* gaseous CH2Ph, name: benzyl radical: binary-encounter-Bethe (BEB) theory on Hartree-Fock orbitals with an ωB97M-V threshold (remark: not checked against measurements) total electron-impact ionization cross section at 8 eV 0.114 Å², total electron-impact ionization cross section at 10 eV 0.423 Å², total electron-impact ionization cross section at 12 eV 1.11 Å², total electron-impact ionization cross section at 15 eV 2.43 Å², total electron-impact ionization cross section at 20 eV 5.39 Å², total electron-impact ionization cross section at 30 eV 10.0 Å²
* amorphous Si3N4 with 4.3 NH2 and 4.3 NH per nm², reaction [C2H3O2]* + Ru(EtCp)(NC4H4) → EtCp* + [C2H3O2]Ru(NC4H4) (Ru(EtCp)(NC4H4) = (ethylcyclopentadienyl)(pyrrolyl)ruthenium) at a full inhibitor layer of acetic acid (bound by AcOH + NH2* → C2H3O2* + NH3; 4.3 per nm²), 1.16 nm² cell, gas at 10 Pa: transition-state theory on HSE06-D3(BJ)//r2SCAN+rVV10 (remark: not checked against measurements; from a constrained structure, not a true saddle; its edge-sharing tetrahedra may be unusually reactive; one patch of a glass that a learned potential made; the slab has a lower form; with estimated vibrations) log10 of the rate constant of the reaction from the adsorbed state in s⁻¹ (250 °C) -43.2
* wz-AlN with a cation-site Yb concentration of 4.17%, stress-free, Al46Yb2N48 SQS supercell, one configuration: HSE (remark: the same calculation in r2SCAN+rVV10 missed its lab check) electromechanical coupling kt² 8.0 %
* borophosphosilicate glass (Si28B6P4O75, B:P:Si = 3:2:14), reaction P-O + H2 → P-H + H-O of one molecule with one P-O bond, for one 1.56 Å P–O bond chosen for a low-energy transition state, attacked P bonded to 4 O, leaving O bonded to 1 P and 1 Si with a bond angle of 152°: r2SCAN+rVV10 (remark: this method missed its lab check on reaction energies; the glass is a bond-switching model; other bonds change too) free energy of reaction (each gas at 1 bar, 25 °C) 1.08 eV, free energy of reaction (each gas at 1 bar, 400 °C) 1.55 eV, free energy of reaction (each gas at 1 bar, 900 °C) 2.19 eV
* SrHfO3 in its perovskite form, biaxially strained (001) film, ε = +3%, Pnma structure, pseudocubic axes a_pc ≤ b_pc: PBEsol on r2SCAN+rVV10 geometries (remark: this method missed its lab check) optical permittivity along a 4.47, optical permittivity along b 4.47, optical permittivity along c 4.40
* amorphous TiO2 with 4.1 OH per nm², reaction [C5H5N]H* + Hf(NMe2)4 → [C5H5N]Hf(NMe2)3* + HNMe2 (Hf(NMe2)4 = tetrakis(dimethylamido)hafnium) at a full inhibitor layer of pyridine (bound by pyridine + H* → C5H6N*; 1.4 per nm²), 1.46 nm² cell, gas at 10 Pa: transition-state theory on HSE06-D3(BJ)//r2SCAN+rVV10 (remark: not checked against measurements; a lower path may exist; from a constrained structure, not a true saddle; one patch of a glass that a learned potential made; the reference layer relaxed to a lower form; the top may be a constrained point on the way into the layer; with estimated vibrations) log10 of the rate constant of the reaction from the adsorbed state in s⁻¹ (250 °C) 4.4
* gas-phase oxidative addition Mo(CH2CHCH2)Cp(CO) + CH3OH → MoH(CH2CHCH2)(CH3O)Cp(CO): ωB97X-D3(BJ) O-H distance (broken bond, in the product) 2.44 Å, O-H Mayer bond order (broken bond, in the product) 0.00, Mo-O distance (new bond in the product) 2.05 Å, Mo-O Mayer bond order (new bond in the product) 0.72, Mo-H distance (new bond in the product) 1.68 Å, Mo-H Mayer bond order (new bond in the product) 0.89
* wurtzite CdSe, Cd-site La (La_Cd): HSE06 + a hydrogenic model with r2SCAN's band mass (remark: spin-orbit coupling matters here, and is left out; less sure for a partly filled d or f shell; this method missed its lab check) transition level above valence band (+1/0) 1.57 eV, transition level below conduction band (+1/0) 0.02 eV
* amorphous InGaZnO_x (In/Ga/Zn molar ratio 4/2/3), O atom (neighbours Ga at 1.82 Å (which has 4 O), Ga at 1.96 Å (5 O), In at 2.09 Å (5 O)), defect-free, melt-quenched sample 5: r²SCAN (remark: not checked against measurements; a learned potential made the glass) initial-state O 1s binding-energy shift (relative to its element's mean in the defect-free film) 0.05 eV
* SiBrI3 on Si-terminated hexagonal MoSi2(10-11): detailed balance with unit sticking on r2SCAN+rVV10//rev-vdW-DF2 (remark: the same calculation in rev-vdW-DF2 missed its lab check on binding energies) log10 of the desorption rate constant in s⁻¹ (200 °C) 10.5, log10 of the desorption rate constant in s⁻¹ (300 °C) 11.6, log10 of the desorption rate constant in s⁻¹ (400 °C) 12.4
* amorphous In-Ga-Zn oxide (In:Ga:Zn = 2:2:1), O atom (bonded to 2 In and 1 Ga; 3.82 Å from the defect) at interstitial H (charge -1; as a hydroxyl; nearest metals Ga at 2.7 Å, In at 2.7 Å, In at 2.8 Å, In at 2.9 Å and In at 3.1 Å): HSE06 on r2SCAN geometries (remark: such values missed their lab check; a learned potential made the glass; metals trap two of the electrons, and in HSE06 such forms are almost never as stable as charge +1) quadrupole coupling C_Q of ¹⁷O 3.76 MHz
* near-interfacial V_O defect with one F atom added, a-SiO2 on a-InGaZnO4, 6.3 angstroms inside the InGaZnO4 (amorphous) from interface 2: r²SCAN (remark: one site in one model; an unsure charge correction; a lower structure may be missing; not checked against measurements) binding energy (positive if bound) relative to interstitial F 5.1 Å into the amorphous InGaZnO4 (Fermi level at the VBM of amorphous InGaZnO4) 0.51 eV, binding energy (positive if bound) relative to interstitial F 5.1 Å into the amorphous InGaZnO4 (Fermi level at mid-gap of amorphous InGaZnO4) 1.54 eV, binding energy (positive if bound) relative to interstitial F 5.1 Å into the amorphous InGaZnO4 (Fermi level at the CBM of amorphous InGaZnO4) 1.54 eV
* Os (P63/mmc, #194), P replacing Os at the I_2 fault, (0001) plane,: r²SCAN Bader charge of P (on the site nearest the fault plane) -0.24 e, distance from P to its nearest atom (on the site nearest the fault plane) 2.551 Å, Bader charge of P (far from the fault) -0.21 e, distance from P to its nearest atom (far from the fault) 2.562 Å, relaxation volume (far from the fault) -1.0 Å³
* gas-phase reaction Zn(MeCp)2 → Zn(MeCp) + MeCp: a collision-limit estimate on ωB97M(2)//PBE0-D3(BJ) (remark: not checked against measurements) log10 of an upper bound on the high-pressure rate constant in s⁻¹ (200 °C) -7.6, log10 of an upper bound on the high-pressure rate constant in s⁻¹ (300 °C) -2.8, log10 of an upper bound on the high-pressure rate constant in s⁻¹ (400 °C) 0.6
* RuAl (Pm-3m, #221), Al-site P (P_Al): RPBE + defect scattering theory (remark: not checked against measurements) residual resistivity in the dilute limit 1.75 μΩ cm per at.%
* gas-phase negative ion formation via e⁻ + NbOCl3 → NbCl3 + O⁻: B2GP-PLYP-D3(BJ)//ωB97X-D3(BJ) (remark: not checked against measurements) thermochemical threshold energy at 0 K 6.38 eV
* 2H-WSe2 (P63/mmc), P on Se's site next to a vacancy of Se, 2H polytype, at the measured lattice, charge -1, atom: P with 3 W at 2.42 to 2.46 Å, part of the defect: r²SCAN Bader charge of P (ground state) -0.59 e
* amorphous Ga-Zn oxide (Ga:Zn = 5:1), Ga atom (with a share of the trapped electrons; neighbours O at 1.90, 1.90 and 1.96 Å; H at 1.86 Å; nearest metal Ga at 2.43 Å; 1.58 Å from the defect) at an O vacancy holding one H (charge -1; as H on metal; the missing O was bonded to 3 Ga; nearest metals Ga at 1.6 Å, Ga at 1.8 Å, Ga at 2.1 Å, Ga at 3.4 Å and Ga at 3.4 Å): r²SCAN (remark: such values missed their lab check; a learned potential made the glass; metals trap two of the electrons, and in HSE06 such forms are almost never as stable as charge +1) quadrupole coupling C_Q of ⁷¹Ga -20.1 MHz, field-gradient asymmetry η 0.15
* a-InGaZnO4 (cooling rate 3 K/ps), Ga atom (with a share of the trapped electrons; neighbours O at 1.88 and 1.88 Å; nearest metal Zn at 2.49 Å; 1.68 Å from the defect) at an O vacancy (charge 0; the missing O was bonded to 1 In, 1 Ga and 2 Zn; nearest metals Ga at 1.7 Å, Zn at 1.7 Å, In at 2.6 Å, Zn at 2.8 Å and Ga at 3.7 Å): HSE06 on r2SCAN geometries (remark: such values missed their lab check; a learned potential made the glass) quadrupole coupling C_Q of ⁷¹Ga 49.6 MHz, field-gradient asymmetry η 0.67
* the reaction Al(CH2CHCH2)(N(CH3)2)2* → Al(N(CH3)2)2* + CH2CHCH2* on Al/Co-terminated CoAl(110): r2SCAN+rVV10//rev-vdW-DF2 (remark: the same calculation in rev-vdW-DF2 missed its lab check; the slab's lower magnetic state isn't used) energy of the transition state relative to the gas-phase reactant -3.42 eV
* hydroxylated monoclinic HfO2(-111), with 2.3 terminal OH, 2.3 bridging OH and 2.3 H2O per nm², etch step *Hf + *OH + HF(g) + H2O(g) → *Hf-F + H2O(g) + H2O(g) (HF turning OH into H2O, with H2O as the proton's relay), 1.31 nm² cell: RPBE//r2SCAN+rVV10 (remark: not checked against measurements; a better way to the gas may need less) desorption energy of both gaseous products 0.73 eV
* clean (0001) surface of ruthenium, reaction HfI4 → HfI3* + I* at a full inhibitor layer of pyridine (bound by pyridine → pyridine*; 2.5 per nm²), 1.57 nm² supercell, gas pressure 10 Pa: transition-state theory on optB88-vdW//r2SCAN+rVV10 (remark: not checked against measurements; from a constrained structure, not a true saddle; the inhibitors move aside, over an unknown barrier; the product can fall back, so it assumes a further step that takes 1 s; with estimated vibrations) log10 of the net rate per site in s⁻¹, ignoring competing reactions (150 °C) 4.0, log10 of the net rate per site in s⁻¹, ignoring competing reactions (250 °C) 1.7, log10 of the net rate per site in s⁻¹, ignoring competing reactions (350 °C) -0.8
* CrB-type MoB: HSE (remark: not checked against measurements) product ρλ of resistivity and mean free path (constant mean free path, along a) 9.90 ×10⁻¹⁶ Ω m², product ρλ of resistivity and mean free path (constant mean free path, along b) 8.34 ×10⁻¹⁶ Ω m², product ρλ of resistivity and mean free path (constant mean free path, along c) 5.54 ×10⁻¹⁶ Ω m², product ρλ of resistivity and mean free path (constant mean free path, averaged over directions) 7.47 ×10⁻¹⁶ Ω m²
* elementary step CH2CHC* + * → CHCHC* + H* on Ni(111): harmonic transition-state theory on optB88-vdW//rev-vdW-DF2 (remark: the same calculation in rev-vdW-DF2 missed its lab check on barriers) log10 of the forward rate constant in s⁻¹ (200 °C) 7.5, log10 of the forward rate constant in s⁻¹ (300 °C) 8.5, log10 of the forward rate constant in s⁻¹ (400 °C) 9.2, log10 of the backward rate constant in s⁻¹ (300 °C, per site at unit coverages) 8.1
* the gas-phase dissociative electron attachment e⁻ + Zr(OEt) → Zr⁻ + OEt: r2SCAN-D4//ωB97X-D3(BJ) (remark: not checked against measurements; an atom's spin-orbit lowering may be too small; a structure keeps a stray imaginary mode) thermochemical threshold energy at 0 K 4.01 eV
* delta-Pd2Al3, single-crystalline, specularity parameter p = 0, average over crystal orientations: PBEsol + a Boltzmann size-effect model (remark: not checked against measurements; its bulk resistivity comes from a calculation that missed its lab check) square-wire resistivity at 295 K (5 nm wide) 35.6 μΩ cm, square-wire resistivity at 295 K (10 nm wide) 21.1 μΩ cm, square-wire resistivity at 295 K (20 nm wide) 13.7 μΩ cm, square-wire resistivity at 295 K (50 nm wide) 9.13 μΩ cm
* elementary step AlH2(CH3)* → AlH(CH3)* + H* on the Al-terminated (110) surface of γ-TiAl: rev-vdW-DF2 (remark: this method puts whole depositions too far uphill) reaction energy (each species adsorbed separately) -0.42 eV
* one Al atom on free-standing intact monolayer h-BN under 6% biaxial tension, in its adsorbed configuration: r2SCAN+rVV10 Bader charge of Al 0.51 e, Hirshfeld moment of Al 0.45 μB, net spin moment 1 μB, shortest Al-N distance 2.27 Å, shortest Al-B distance 2.43 Å
* β-AuCd: GGA-PBEsol (remark: not checked against measurements; the lattice has imaginary phonons at 295 K in one or more functionals) Fermi surface area summed over both spins 33.5 Å⁻², mean Fermi velocity 15.3 ×10⁵ m/s, density of states at the Fermi level 0.249 states/(eV atom)
* adlayer of atomic Si on Si/Ti-terminated C54-TiSi2(131) (axes a < b < c), slab area 1.11 × 10⁻¹⁴ cm² per cell: r2SCAN+rVV10//rev-vdW-DF2 (remark: not checked against measurements; lies above a mixture of thinner and denser layers in rev-vdW-DF2) mean formation energy per adsorbate (3.6 per nm², against SiH4(g) and H2(g)) -0.54 eV, mean formation energy per adsorbate (5.4 per nm², against SiH4(g) and H2(g)) -0.38 eV
* hydroxylated (0001) surface of α-Al2O3 with a bridging OH density of 15.3 nm⁻², reaction O-H* + CoCp2 → O-Co(C5H5)* + CpH (first ligand exchange), slab model with a 1.37 nm² lateral cell: r2SCAN+rVV10 (remark: its electronic state is in doubt) zero-point correction to the activation barrier (from the adsorbed state) -0.16 eV, zero-point correction to the transition-state energy (relative to the separated reactants) -0.14 eV, zero-point correction to the reaction energy (from the separated reactants to the separated products) -0.07 eV
* amorphous In-Ga-O with In:Ga = 3:1, O atom (neighbours Ga at 1.86 Å (which has 4 O), In at 2.20 Å (5 O), In at 2.20 Å (6 O), In at 2.25 Å (5 O)), no defects, quench #4, broadening = 1 eV, energy calibrated to expt. ZnO peak: r2SCAN with half a core hole (remark: such values missed their lab check; a learned potential made the glass) onset of the O K-edge absorption (where the cross-section reaches 0.25 Mb) 531.98 eV, centroid of the O K-edge absorption (over 528 to 548 eV) 538.58 eV, peak energy of the O K-edge absorption (1st of 2 peaks) 534.8 eV, peak energy of the O K-edge absorption (2nd of 2 peaks) 538.9 eV